First-principles data

Compound	Space group	Theory	Formation enthalpy [eV per atom]
Ta4SiB	P4/mcc	r²SCAN	-0.64